DFT results

GGA-PBE run on SiGe in Iba2, As_Ge, 1 of 16 replaced finished: substitutional energy = 0.1 eV
PBE+D4 run on BiSbO4 in Cmmm, (010) surface, 14.9 Å film finished: ionization energy = 6.1 eV
PBE+D3(BJ) run on Bi2O2Se in I4/mmm, Sb_Se, 1 of 5 replaced finished: calculated E_gap (HOMO-LUMO) = 0.000 eV
GGA-PBE run on W(110) surface, t_film = 13.4 Å (remark: doubtful: it includes the strain energy of another functional's geometry) finished: specific surface energy = 3.2 J m-2; vs experiment: W (Im-3m): mean surface energy 2.9 J/m² (crystal-vapour)
PET-OMat-S+D3(BJ) (machine-learned potential) run on Ge3Sn2SiN8 in Pm finished: formation energy per atom = -0.2 eV atom⁻¹
AM05 run on SrAs2O6 in P-31m, Sn substituting for As, 1 in 6 finished: net magnetic moment of the simulation cell (spin only) = 1 Bohr magnetons, highest spin magnetic moment among all atomic sites = 0.085 Bohr magnetons
GGA-PBE run on CdHgSe2(11-20) surface in P3m1, t_film = 4.4 Å finished: calculated Eg (direct) = 1.714 eV
GGA-PBEsol run on Hf2TiC3(001) surface in Immm, t_film = 14.3 Å finished: specific surface energy = 3.8 J m-2
GGA-PBEsol run on GeSb2Se4, Sn_Sb (site 2 of 2) in a sheet, 1 of 8 replaced (remark: doubtful) finished: net magnetic moment of the simulation cell (spin only) = 0.006 Bohr magnetons, highest spin magnetic moment among all atomic sites = 0.000 Bohr magnetons
r²SCAN run on Ba2TeS5 in Cmm2 (remark: doubtful: the cell and its end members may not have kept one structure) finished: alloy formation enthalpy from the P-421m parent compounds BaTe3 and BaS3 = -11.64 meV per atom
r²SCAN run on AgCrTe2 in R3m finished: highest spin magnetic moment among all atomic sites = 3.206 Bohr magnetons
rev-vdW-DF2 run on InGaS2(100) surface in Pmn21, t_film = 7.5 Å finished: electron affinity χ = 4.5 eV